## ferroelectric orthorhombic hafnia, tungsten incorporated on the hafnium sublattice (W_Hf), charge -2, spin 1, about C1 symmetry, nucleus: Hf with 7 O at 2.05 to 2.24 Å, 3.39 Å from the atom with the most spin
PBEsol on HSE06 geometries results
remark: hardly checked against measurements for such a metal; this charge is never the stable one; the electron may be partly the host's own; the isotropic part lacks core polarization
¹⁷⁷Hf Fermi contact hyperfine interaction: 16.2 MHz
axial part (A∥ − A_iso)/2 of the ¹⁷⁷Hf hyperfine tensor: -0.40 MHz

## ordered Hf₀.₅Zr₀.₅O₂ (Pc), antimony incorporated on the hafnium sublattice (Sb_Hf), polar orthorhombic phase, Hf and Zr in alternate (001) planes, charge 0, spin 1/2, about C1 symmetry, nucleus: Hf with 7 O at 2.06 to 2.26 Å, 3.69 Å from the atom with the most spin
PBEsol on HSE06 geometries results
remark: this charge is never the stable one; the isotropic part lacks core polarization
¹⁷⁷Hf Fermi contact hyperfine interaction: 4.51 MHz
axial part (A∥ − A_iso)/2 of the ¹⁷⁷Hf hyperfine tensor: 0.67 MHz